olivine-type beryllium aluminum oxide / the Bethe-Salpeter equation for an X-ray absorption spectrum (on r²SCAN's bands) / cross-section at the first peak of the Be K edge by the Bethe-Salpeter equation: 12.6 Mb
Hg₄BeSe₅ (space group I4̄, no. 82) / the Bethe-Salpeter equation for an X-ray absorption spectrum (on r²SCAN's bands) / cross-section at the first peak of the Be K edge by the Bethe-Salpeter equation: 7.60 Mb
CuBe₂GaSe₄ (space group I4̄, no. 82) / the Bethe-Salpeter equation for an X-ray absorption spectrum (on r²SCAN's bands) (remark: at one of Be's 2 sites) / cross-section at the first peak of the Be K edge by the Bethe-Salpeter equation: 9.90 Mb